- bare Co(0001) slab, C atom (in C2H5; bonded to 2 H and C, and to 3 Co of the surface) of reacted GaEt3 (split into C4H10Ga (on Co) and C2H5 (on Co)), θ = 1.19 nm⁻²: PBEsol ΔSCF on r2SCAN+rVV10 geometries (remark: not checked against measurements; other products may be lower) core-level C 1s binding-energy shift (relative to C bonded to 2 H, C and Ga in gaseous GaEt3, after adding the adsorbate-free surface's work function) -0.38 eV
- one Cl2 molecule on free-standing monolayer h-BN with a triangular nine-atom hole (six B and three N) whose 9 rim atoms each carry one H, physisorbed: r2SCAN+rVV10 Cl-Cl bond length in the molecule 2.047 Å, maximum displacement d_max of any atom in the sheet 0.57 Å, net spin magnetic moment μ_s 0.00 Bohr magnetons
- N₂O adsorption complex on clean W(110), non-dissociative adsorption, θ = 0.88 nm⁻²: rev-vdW-DF2 (remark: at best metastable, as a reacted form is lower in r2SCAN+rVV10) closest bonding distance of adsorbate N to surface W 2.05 Å
- gas-phase dissociation CuCl(SMe2)⁺ → CuCl⁺ + Me2S: ωB97M-V//ωB97X-D3(BJ) (remark: not checked against measurements; the double hybrid and the other functionals disagree) dissociation energy (T = 0 K) 2.93 eV
- amorphous AlF3, reaction AlH* + F* + SiH4(g) → AlH2* + SiH3F(g) at a top Al atom (originally bonded to 5 F), 1.39 nm² cell: rev-vdW-DF2//r2SCAN+rVV10 (remark: not checked against measurements; a state may be metastable; one site of one small amorphous model) reaction energy of the ligand's uptake 0.98 eV
- tetragonal Sr₅Sn₃ [I4/mcm], r2SCAN-optimized geometry: r2SCAN (remark: the structure isn't fully relaxed; its Fermi surface is small, so slight doping could change this greatly) average Fermi velocity 2.36 ×10⁵ m/s
- CCC* → C2* + C* step on the Al-terminated (001) facet of θ-CuAl₂: harmonic transition-state theory on rev-vdW-DF2 (remark: this method missed its lab check on barriers; the surface itself rearranges; a much lower path may exist) log10 of the forward rate constant in s⁻¹ at 200 °C -0.6, log10 of the forward rate constant in s⁻¹ at 300 °C 1.8, log10 of the forward rate constant in s⁻¹ at 400 °C 3.5, log10 k_b (s⁻¹ per site, unit coverages) at 300 °C 2.0
- cubic indium oxide, N on the O site (N_O), charge 0, 1 unpaired e⁻, defect conc. 1E20/cm³: r2SCAN + T-matrix and Boltzmann transport (remark: this method missed its lab check; leaves out scattering by the defect's spin or reorientation) lattice thermal conductivity at 300 K with defect scattering from the mass difference only 13.4 W/mK, phonon thermal conductivity at 300 K with defect-induced force-constant changes but no mass difference 12.6 W/mK
- Σ11 (113) symmetric tilt grain boundary about the [11̄0] axis in fluorite CoSi₂, with W substituting for Co, solute concentration per unit boundary area: 1.07 nm⁻²: PBEsol (remark: not checked against measurements) minimum E_seg with respect to an equivalent bulk CoSi₂ site (negative if bound) -1.72 eV
- amorphous Al2O3 with 7.2 F per nm², etch step HF(g) → F (on 1 Al) + H (on 1 O) (HF splitting its H-F bond, starting over Al and O), 1.11 nm² cell: r2SCAN+rVV10 (remark: one patch of a glass that a learned potential made; the surface is metastable, as it has a lower form) fluorine–hydrogen separation in the transition state for the bond that breaks 1.06 Å, lower-bound value of the transition structure's imaginary frequency 316 1/cm
- a vacancy of O beside a vacancy of O in the same plane in free-standing monolayer SnO: HSE06 (remark: a further charge may be stable) most stable charge state for E_F at midgap 0.00 e, most positive stable charge state 2 e, minimum stable charge state -2 e
- 4H-silicon carbide, interstitial C (Cᵢ), total magnetic moment 1 μB for q = +1 and 2 μB for q = 0: HISS (remark: the spin is unsure; such barriers missed their lab check, and real ones can be far lower) Marcus barrier for electron capture in charge state +1 0.99 eV, classical barrier for hole capture at charge state 0 (configuration-coordinate diagram) 0.96 eV, Marcus barrier for hole capture in charge state 0 0.73 eV